- InIrHfMg (F-43m): HSE06 hybrid DFT bulk modulus B 135 GPa
- V6CN2 (P-31m): SevenNet-0 (machine-learned potential) bulk modulus B 293 GPa
- HgGeS (P3m1): optB86b-vdW bulk modulus B 23 GPa
- Na2CaSbH (P4/mmm): PET-MAD-S 1.6 (machine-learned potential) bulk modulus B 31 GPa
- Sn2CaSe3 (P-3m1): PET-MAD-S 1.6 (machine-learned potential) bulk modulus B 52 GPa
- Ti4CuAgAl6 (C2/m): SevenNet-l3i5 (machine-learned potential) bulk modulus B 107 GPa
- GaLi3Ca2 (Cm): GGA-PBEsol bulk modulus B 23 GPa
- RuMo2Nb (Ama2): GGA-PBEsol bulk modulus B 268 GPa
- LaSr2NaS4 (P2/m): GGA-PBEsol bulk modulus B 52 GPa
- RuGaGe (F-43m): GGA-PBEsol bulk modulus B 141 GPa
- AlB4N4P (R3m): PET-OMat-S (machine-learned potential) bulk modulus B 246 GPa
- AlTaZrC (P63mc): GGA-PBEsol bulk modulus B 168 GPa
- Co7Mn (Fm-3m): MEAM (force field) bulk modulus B 193 GPa
- CsKRb2Te2 (P-3m1): vdW-DF bulk modulus B 15 GPa
- V3Ta2WC3 (P3m1): PET-OMat-S (machine-learned potential) bulk modulus B 239 GPa
- NiLuZn (P-62m): SevenNet-l3i5 (machine-learned potential) bulk modulus B 90 GPa
- CuGeBi (P3m1): GGA-PBEsol bulk modulus B 56 GPa
- ordered Hf0.25Zr0.75Ta0.5Nb0.5Ge (C2): SevenNet-l3i5 (machine-learned potential) bulk modulus B 147 GPa
- MgCd2STe2 (P3m1): GGA-PBEsol bulk modulus B 44 GPa
- Zr8SnGe3 (I4mm): PET-OMat-S (machine-learned potential) bulk modulus B 111 GPa
- Sc4Ca3O9 (R-3): MACE-MPA-0 (machine-learned potential) bulk modulus B 130 GPa
- ordered In0.2Ga0.8P (Imm2): GGA-PBEsol bulk modulus B 80 GPa
- Bi3Ga3Cd3SeS2 (Cm): SevenNet-0 (machine-learned potential) bulk modulus B 32 GPa
- K2CsP (Fm-3m): PET-MAD-S 1.6 (machine-learned potential) bulk modulus B 19 GPa